DFT results

## melt-quenched amorphous AsSbSe (atomic ratio As:Sb:Se = 42:6:52)
r²SCAN+rVV10 results
remark: a learned potential made the glass
density: 4.545 g/cm³
Young's modulus: 16.1 GPa
mean coordination: 2.49
mean bond length: 2.468 Å
formation energy: -0.0328 eV/atom

## melt-quenched amorphous NiPN (atomic ratio Ni:P:N = 84:6:10)
r2SCAN meta-GGA results
remark: a learned potential made the glass
density: 8.300 g/cm³
mean coordination: 11.4
mean bond length: 2.440 Å
formation energy: 0.0455 eV/atom

## melt-quenched amorphous Zn–Si–W–O (27.3 at.% Zn, 10.7 at.% Si, 3.3 at.% W and 58.7 at.% O)
r2SCAN meta-GGA results
remark: a learned potential made the glass
static dielectric constant: 9.80

## amorphous Ge37As20Se43
HSE06 hybrid DFT results
remark: a learned potential made the glass
computed gap without tail states: 1.76 eV

## a-CoFeB (atomic ratio Co:Fe:B = 38:38:24)
r2SCAN meta-GGA results
remark: a learned potential made the glass
density: 7.745 g/cm³
mean coordination: 12.2
mean bond length: 2.419 Å
formation energy: -0.0114 eV/atom

## amorphous Si58Al28Sr14 oxynitride with 13% N
a learned potential results
density: 2.841 g/cm³
number density: 72.72 atoms/nm³
mean coordination of the cations: 4.479

## melt-quenched amorphous Sn–Ge–O (25.7 at.% Sn, 7.7 at.% Ge and 66.7 at.% O)
r²SCAN with HSE06's shift results
remark: a learned potential made the glass
computed Tauc gap: 2.40 eV
refractive index at 633 nm: 2.019

## amorphous As43Se57
r²SCAN with HSE06's shift results
remark: a learned potential made the glass; this method failed a lab check: Tauc gap, between like materials
computed Tauc gap: 1.54 eV

## melt-quenched amorphous B–Si–Al–Zn–O (15.8 at.% B, 15 at.% Si, 4.1 at.% Al, 2.6 at.% Zn and 62.5 at.% O)
r2SCAN meta-GGA results
remark: a learned potential made the glass
static dielectric constant: 4.46

## melt-quenched amorphous GeSiTeSe (atomic ratio Ge:Si:Te:Se = 5:6:10:79)
r²SCAN with HSE06's shift results
remark: a learned potential made the glass
refractive index at 1550 nm: 2.705

## amorphous Al87La13 oxide
r²SCAN+rVV10 results
remark: a learned potential made the glass
density: 3.699 g/cm³
Young's modulus: 129 GPa
mean coordination of the cations: 4.83
mean bond length: 1.937 Å
formation energy: -3.30 eV/atom

## melt-quenched amorphous In–W–Sn–Zn–O (17.5 at.% In, 6.8 at.% W, 6.4 at.% Sn, 5 at.% Zn and 64.3 at.% O)
r²SCAN+rVV10 results
remark: a learned potential made the glass
density: 6.761 g/cm³
Young's modulus: 96.3 GPa
mean coordination of the cations: 5.48
mean bond length: 2.065 Å
formation energy: -1.89 eV/atom